First-principles data

phonons at Γ and the response to a field (r2SCAN) gives Zn2PbSiAs4 (I-4, tetragonal) a static permittivity entered in the AMSET transport calculation of 18.9 and a polar phonon effective energy ħω_eff of 22 meV.
phonons at Γ and the response to a field (r2SCAN+rVV10) predicts that Ba3(BO3)P (P63/mmc, hexagonal) has a static permittivity entered in the AMSET transport calculation of 14.1 and a polar phonon effective energy ħω_eff of 36 meV.
phonons at Γ and the response to a field (r2SCAN+rVV10) gives BeGeP2 (I-42d) a static permittivity entered in the AMSET transport calculation of 10.7 and a polar phonon effective energy ħω_eff of 47 meV.
phonons at Γ and the response to a field (r2SCAN) gives chalcopyrite-type ZnGeP2 a static permittivity entered in the AMSET transport calculation of 12.2 and a polar phonon effective energy ħω_eff of 46 meV.
phonons at Γ and the response to a field (r2SCAN) gives BiMgO3 (R3, rhombohedral) a static permittivity entered in the AMSET transport calculation of 20.9 and a polar phonon effective energy ħω_eff of 58 meV.
phonons at Γ and the response to a field (r2SCAN+rVV10) predicts that NaMg4P3 (R-3m, rhombohedral) has a static permittivity entered in the AMSET transport calculation of 14.7 and a polar phonon effective energy ħω_eff of 35 meV.
phonons at Γ and the response to a field (r2SCAN+rVV10) predicts that ordered Mg0.2Zn0.8S (I-4, tetragonal) (temperature: 600, bands: hse06, carriers: electrons, doping: 19) has a static permittivity entered in the AMSET transport calculation of 7.9 and a polar phonon effective energy ħω_eff of 44 meV.
phonons at Γ and the response to a field (r2SCAN+rVV10) predicts that MgIn2S4 (Fd-3m, cubic) has a static permittivity entered in the AMSET transport calculation of 11.2 and a polar phonon effective energy ħω_eff of 41 meV.